First-principles data

Formula  Symmetry  Case  Functional  Result
indium vanadate-V  -  valence-band holes  r²SCAN with spin–orbit coupling  Seebeck coefficient α for a doping density of 1e+18/cm³ at 600 K 740 μV K⁻¹; Seebeck coefficient α for a doping density of 1e+19/cm³ at 600 K 542 μV K⁻¹; Seebeck coefficient α for a doping density of 1e+20/cm³ at 600 K 347 μV K⁻¹; Seebeck coefficient α for a doping density of 1e+21/cm³ at 600 K 169 μV K⁻¹
tetragonal PtSe  P4₂/mmc  -  DFT (r2SCAN)  total (electronic + ionic) dielectric constant 16.1